Calculated properties

We ran PBEsol+D3(BJ) on a sheet of InS (space group P63/mmc) (1 layer) and found that its electron affinity is 4.48 eV.
We ran PET-OMAD-S (machine-learned potential) on In₃Al₂GaP₃As₃ (space group Cm) and found that its volume per atom is 24.1 Å³ per atom.
We ran GGA-PBEsol on CoNi₂Si₆ (space group P3̄m1) and found that its density of states within about 0.4 eV of the Fermi energy is 0.207 states/eV per atom.
We ran DFT-LDA on Sn incorporated on the Si sublattice (site 1 of 2) in tr6-CaSi₂ (substitution level 1/16) (remark: doubtful) and found that its density of states within about 0.4 eV of the Fermi energy is 0.199 states/eV per atom.